DFT results

| Crystal | Space group | Case | Theory | Result | experimental value |
|---|---|---|---|---|---|
| Sr2CaAu2 | P4/mbm | Cd replacing Ca, 1-in-6 replacement | r²SCAN | lattice constant a 8.228 Å; lattice constant c 4.448 Å; mean distance from the doped site to its 4 nearest neighbours 3.286 Å; change in volume per atom -1.576 % | - |
| BaAg2VS4 | I222 | - | GGA-PBEsol | lattice constant a 6.445 Å; lattice constant b 7.007 Å; lattice constant c 7.962 Å; density 4.916 g/cm³; mean distance to the nearest neighbour 2.398 Å; mean distance from S to its 3 nearest neighbours 2.468 Å | - |
| 1T-niobium disulphide | P-3m1 | Bi replacing S, 1-in-18 replacement | r2SCAN+D3(BJ) | lattice constant a 3.370 Å; lattice constant c 6.011 Å; mean distance from the doped site to its 3 nearest neighbours 2.972 Å; change in volume per atom 2.234 % | - |
| Ba2ThAg2Se5 | C2/m | - | r²SCAN | lattice constant a 14.48 Å; lattice constant b 4.409 Å; lattice constant c 10.35 Å | - |
| MgHfPt2Sb2 | Fdd2 | - | r²SCAN | lattice constant a 8.953 Å; lattice constant b 8.953 Å; lattice constant c 12.71 Å | - |
| ZrPo | P6_3/mmc | - | r²SCAN | lattice constant a 3.834 Å; lattice constant c 8.216 Å; density 9.532 g/cm³; mean distance to the nearest neighbour 3.020 Å; shortest distance between two atoms 3.020 Å | a = 4.031, c = 6.907 Å (NiAs type, 298 K) |
| TiMo2Ge6 | C222 | - | r²SCAN | lattice constant a 4.895 Å; lattice constant b 8.428 Å; lattice constant c 6.661 Å; density 8.164 g/cm³; mean distance to the nearest neighbour 2.618 Å; mean distance from Ge to its 10 nearest neighbours 2.742 Å | - |
| K2Ag2TiS4 | C222 | Ta substituting for Ti, 1 in 4 | r²SCAN | lattice constant a 5.950 Å; lattice constant b 13.08 Å; lattice constant c 5.879 Å; mean distance from the doped site to its 4 nearest neighbours 2.323 Å; change in volume per atom 0.314 % | - |
| Fe5Rh | - | (100) film, about 13 Å thick | GGA-PBEsol | lattice constant a 2.848 Å; lattice constant b 5.722 Å; mean distance to the nearest neighbour 2.434 Å; height between the outermost atoms 11.44 Å | - |
| Be2Zn3SSe4 | I-4m2 | As replacing S, 1-in-5 replacement | HSE | lattice constant a 3.832 Å; lattice constant c 27.39 Å; mean distance from the doped site to its 4 nearest neighbours 2.328 Å; change in volume per atom 0.744 % | - |
| Sc3As2S | - | (010) film, about 8 Å thick | GGA-PBEsol | lattice constant a 3.765 Å; lattice constant b 11.30 Å; mean distance to the nearest neighbour 2.599 Å; height between the outermost atoms 5.611 Å | - |
| Ti6FeIn2 | P-62m | Zr replacing Ti (13-fold site), 1-in-18 replacement | r²SCAN | lattice constant a 7.653 Å; lattice constant c 3.153 Å; mean distance from the doped site to its 13 nearest neighbours 3.054 Å; change in volume per atom 1.454 % | - |
| potassium nitride (K3N) | P6_3/mcm | O replacing N, 1-in-6 replacement | r²SCAN | lattice constant a 7.749 Å; lattice constant c 7.212 Å; mean distance from the doped site to its 6 nearest neighbours 2.611 Å; change in volume per atom 0.343 % | - |
| Zr2MoSi6 | C222 | - | r²SCAN | lattice constant a 4.850 Å; lattice constant b 8.537 Å; lattice constant c 6.696 Å; density 5.354 g/cm³; mean distance to the nearest neighbour 2.584 Å; shortest distance between two atoms 2.557 Å | - |
| cadmoselite (cadmium selenide) | - | Be replacing Cd, doped with 5.56% beryllium | HSE | lattice constant a 4.305 Å; lattice constant c 7.030 Å; mean distance from the doped site to its 4 nearest neighbours 2.304 Å; change in volume per atom -2.838 % | - |
| Pb3SnS4 | Amm2 | As replacing S (next to 3 Pb and 2 Sn), 1-in-12 replacement | r2SCAN+rVV10 | lattice constant a 8.590 Å; lattice constant b 4.074 Å; lattice constant c 11.72 Å; mean distance from the doped site to its 5 nearest neighbours 2.951 Å; change in volume per atom 1.066 % | - |
| Ti3Al7 | P-1 | - | r²SCAN | lattice constant a 3.896 Å; lattice constant b 5.630 Å; lattice constant c 7.501 Å | - |
| potassium tritelluride (K2Te3) | Pnma | Ra replacing K, 1-in-16 replacement | r²SCAN | lattice constant a 16.27 Å; lattice constant b 10.13 Å; lattice constant c 4.763 Å; mean distance from the doped site to its 8 nearest neighbours 3.684 Å; change in volume per atom 0.980 % | - |
| β-technetium trichloride | - | - | r2SCAN+rVV10 | lattice constant a 6.047 Å; lattice constant b 9.480 Å; lattice constant c 6.230 Å | - |
| ZnGaNO | Pca2_1 | Ti replacing Ga, 1-in-8 replacement | r²SCAN | lattice constant a 5.588 Å; lattice constant b 6.448 Å; lattice constant c 5.226 Å; mean distance from the doped site to its 4 nearest neighbours 1.910 Å; change in volume per atom 1.472 % | - |
| Ni2PbPtO6 | R3 | Nb substituting for Pb, 1 in 4 | GGA-PBEsol | lattice constant a 5.197 Å; lattice constant c 13.94 Å; mean distance from the doped site to its 6 nearest neighbours 2.048 Å; change in volume per atom -1.159 % | - |
| La2TiIr3Si4 | C222 | As replacing Si (site 2 of 3), 1-in-12 replacement | r²SCAN | lattice constant a 5.946 Å; lattice constant b 5.959 Å; lattice constant c 10.33 Å; mean distance from the doped site to its 4 nearest neighbours 2.487 Å; change in volume per atom 0.596 % | - |
| TlIn5S6 | P2_1/m | Cd replacing In (site 4 of 5), 1-in-20 replacement | r²SCAN | lattice constant a 8.826 Å; lattice constant b 3.945 Å; lattice constant c 17.74 Å; mean distance from the doped site to its 4 nearest neighbours 2.631 Å; change in volume per atom -0.282 % | - |
| Ba2YAuO6 | Fm-3m | N replacing O, 1-in-24 replacement | r²SCAN | lattice constant a 8.401 Å; mean distance from the doped site to its 2 nearest neighbours 2.123 Å; change in volume per atom 0.460 % | - |